[DFT (r2SCAN)] Re_Ta substitutional defect in amorphous TaC, mean over sites (remark: not checked against measurements; a learned potential made the glass): substitution energy (against bulk Re and bulk Ta) = 1.61 eV
[ωB97M-V//ωB97X-D3(BJ)] gas-phase dissociation CoH(iPr-amd)⁺ → CoH + iPr-amd⁺ (rearranged), iPr-amd: N,N'-diisopropylacetamidinato (remark: not checked against measurements; a ground state's spin is unsure): dissociation energy at 0 K = 1.73 eV
[TASK] a Ga vacancy near the interface of SiO2 on the polar faces of GaN, 5.9 Å into the GaN from interface 1, the Ga face, (0001), of GaN against SiO2, at a site bonded to 4 N (remark: one site in one model; not converged with the cell's size; an unsure charge correction; the same calculation in HSE06 missed its lab check): effective correlation energy U (charge -1) = 0.53 eV, effective correlation energy U (charge -2) = 0.46 eV
[DD-r²SCAN] wurtzite AlN (P63mc, no. 186), Ti-Zr pair (Ti_Al–Zr_Al), in its lowest form at each charge (remark: not checked against measurements): relaxation volume (charge 0) = 13.6 Å³, slope of the formation energy with tensile biaxial strain in the (001) plane (charge 0) = -472 meV/%, slope of the formation energy with tensile strain under uniaxial stress along [100] (charge 0, minimum over orientations) = -174 meV/%, slope of the formation energy with tensile strain under uniaxial stress along [100] (charge 0, maximum over orientations) = -165 meV/%
[HSE06 on r²SCAN geometries] a-In–Ga–Zn–O with cation ratio In:Ga:Zn = 1:3:6, Zn atom (bonded to 4 O; 2.69 Å from the defect) at interstitial H (charge -1; as a hydroxyl; nearest metals Zn at 2.4 Å, In at 2.6 Å, Ga at 2.6 Å, Ga at 2.6 Å and Zn at 2.7 Å) (remark: such values missed their lab check; a learned potential made the glass; metals trap two of the electrons, and in HSE06 such forms are almost never as stable as charge +1; the sign means little, as η is near 1): quadrupole coupling C_Q of ⁶⁷Zn = 14.2 MHz
[ωB97M-V/SMD//B3LYP-D4] Al-P bond breaking by H3PO4(aq) in AlP modeled as an AlCl2(H2O)-PH2 cluster, 3 further explicit waters, etchant at 1 mol/L, a path on which the metal first binds the new group (remark: this method missed its lab check; includes the metal's uptake of water; the metal may hold too few waters): electronic energy of the product complex relative to the separated reactants = -185.6 kJ/mol
[hybrid DFT (HSE06)] monoclinic ZrO2 (P21/c, no. 14), Ge-F pair (Ge_Zr–F_i), charge 0, spin 1/2, about C1 symmetry, nucleus: Zr with 8 O at 2.05 to 2.38 Å, 2.23 Å from the atom with the most spin (remark: a lower, rearranged state exists): quadrupole coupling eQVzz/h of ⁹¹Zr = 26.8 MHz, field-gradient asymmetry η = 0.76, net spin on the atom (in its Voronoi cell) = -0.015 electrons, net s spin on the atom (in its PAW sphere) = -0.003 electrons, net p spin on the atom (in its PAW sphere) = -0.001 electrons, net d spin on the atom (in its PAW sphere) = -0.011 electrons
[PBE0-D3(BJ)/SMD//B3LYP-D4] wet chemical oxidation of the Ge-S bond in GeS2 (cluster model GeH2(OH)-SGeH3) by aqueous H2O2, 3 further explicit waters, etchant at 1 mol/L, a second alternative to the lowest path found, multistep oxidation (remark: this method missed its lab check; rough, as a constrained structure stands in for a saddle): Gibbs energy barrier at 25 °C (largest rise from the reactants or any minimum reached first) = 133.0 kJ/mol
[r²SCAN on HSE06 geometries] bixbyite In2O3 (Ia-3, no. 206), Sn-Zn pair (Sn_In–Zn_In), charge +1, spin 1/2, on the In site with 6 O at a mean 2.19 Å and the In site with 6 O at a mean 2.19 Å, about C1 symmetry, nucleus: In with 6 O at 2.12 to 2.29 Å, 4.79 Å from the atom with the most spin (remark: a lower, rearranged state exists; the isotropic part lacks core polarization): isotropic ¹¹⁵In hyperfine coupling a = -64.7 MHz, axial ¹¹⁵In hyperfine coupling b (A∥ = a + 2b) = 2.07 MHz
[HSE06 + transition-state theory with r²SCAN prefactors] H interstitial in 4:1:1 (In:Ga:Zn) amorphous In-Ga-Zn oxide, 174-atom sample no. 3 (remark: a learned potential made the glass; the activation energy is too high, to judge by measurements): log10 of the defect's diffusivity in cm²/s (charge +1, at 100 °C) = -17.4, log10 of the defect's diffusivity in cm²/s (charge +1, at 200 °C) = -14.3, log10 of the defect's diffusivity in cm²/s (charge +1, at 300 °C) = -12.2, log10 of the defect's diffusivity in cm²/s (charge +1, at 400 °C) = -10.7
[DD-PBE0] Cl interstitial in amorphous Ga-Zn-O (Ga:Zn = 1:2), at a site where it rests at charge -1 as a chloride ion, with Cl bonded to Zn at 2.35 Å, Zn at 2.42 Å, Zn at 2.55 Å, Fermi level at the conduction band minimum, against ½Cl2 (remark: a learned potential made the glass; not checked against measurements; one site in one model): formation energy (charge -1) = -2.32 eV
[transition-state theory with Eckart tunneling on ωB97M-V//ωB97X-D3(BJ)] the gas-phase protolysis NbCl5 + HBr → NbBrCl4 + HCl (remark: this method missed its lab check on rates): log10 of the reaction probability per collision (100 °C, high-pressure limit) = -7.1, log10 of the reaction probability per collision (200 °C, high-pressure limit) = -6.4, log10 of the reaction probability per collision (300 °C, high-pressure limit) = -5.9, log10 of the reaction probability per collision (400 °C, high-pressure limit) = -5.5
[rev-vdW-DF2] pristine MgO(100), ordered monolayer of the alcohol C12H26O (R-OH → RO* + H*, R = dodecyl, H* on a surface anion), 4.55 molecules per nm², 2 per cell (remark: this kind of calculation missed its lab check; such changes were mostly too negative; protons moved, so the layer isn't quite the equation's product): change in work function on coating (the step in the vacuum level, with no band bending) = 0.03 eV
[LAK on r²SCAN geometries] low-density non-crystalline InGaZnO4 (mass density 5.24 g/cm³), Ga atom (neighbours O at 1.83, 1.84 and 1.85 Å; H at 1.52 Å; nearest metal Ga at 2.97 Å; 1.52 Å from the defect) at an O vacancy with one H 3.1 Å away (charge -1; as H on metal; the missing O was bonded to 1 In, 2 Ga and 1 Zn; the metals nearest to the vacant site are Zn at 1.6 Å, In at 2.0 Å, Ga at 2.3 Å, In at 3.2 Å and Ga at 3.4 Å) (remark: such values missed their lab check; a learned potential made the glass; it may ionize in a larger cell; metals trap two of the electrons, and in HSE06 such forms are almost never as stable as charge +1): quadrupole coupling C_Q of ⁷¹Ga = -21.5 MHz, field-gradient asymmetry η = 0.56
[optB88-vdW//rev-vdW-DF2] atomic Si adsorbed on Ru/Si-terminated CsCl-type RuSi(110) precovered with 6.2 C per nm², 0.97 nm² cell (remark: the same calculation in rev-vdW-DF2 missed its lab check on clean surfaces; the surface itself rearranges; may include a further rebuilding of the surface): formation energy (against SiH4(g) and H2(g)) = 0.18 eV, change in adsorption energy from the clean surface (positive if weaker) = 0.13 eV
[a mean-field microkinetic model on r²SCAN+rVV10//rev-vdW-DF2 (worse than guessing on published processes)] thermal ALD of Rh on Rh(211) from [RhCl(CO)2]2, then CH3OH, doses: 10 Pa for 2 s then 100 Pa for 10 s, with 5 s purges (remark: this model missed its lab check; every site acts as a step edge in the model; the model has no sink for the precursor's carbon, so any that stays limits growth; the slab's lower magnetic state isn't used; unlimited, CVD-like growth from an endless supply of gas; growth may be false, as it's under a layer whose volatility is assumed): net Rh growth per cycle (300 °C) = 7.0 atoms/nm²